Calculations on InAu2ZnGa (P3m1) with DFT-PBEsol yield a lowest ω_opt(Γ) (< 0 if imaginary) of 41.10 cm^-1. Calculations on Sn4S5 (I4/m, #87) (+2.4% biaxial strain parallel to (110), zero out-of-plane strain) with PET-OMAD-S (machine-learned potential) yield a lowest ω_opt(Γ) (< 0 if imaginary) of 51.47 cm^-1. Calculations on RuIr5 (Cmmm, #65) (+3% (001) biaxial strain) with DFT-r2SCAN yield a lowest ω_opt(Γ) (< 0 if imaginary) of 91.20 cm^-1. With DFT-r2SCAN, we obtain for potassium hexafluoroantimonate(V) (Fm-3m, #225) a lowest ω_opt(Γ) (< 0 if imaginary) of -34.95 cm^-1.